DFT results

## lithium niobate-type ZnGeO3, biaxially strained by +1% in the (10-10) plane
rigid-ion Morse (force field) results
energy relative to the unstrained cell: 2.573 meV/atom
mean in-plane stress, positive in tension: 4.311 GPa